{"formula": "NbScS₂Se₂", "sg": "No. 12", "case": "sheet, 1-layer-thick film", "xc": "PBE+D3(BJ)", "cleavage energy Ecl [J/m^2]": 0.39}
{"formula": "Os", "sg": "P63/mmc", "case": "neutral N interstitial, under +1.5% of biaxial strain in the (0001) plane, 36-atom cell, from the pure elements", "xc": "GGA-PBE", "remark": "doubtful: it includes the strain energy of another functional's geometry", "formation enthalpy [eV]": 3.68}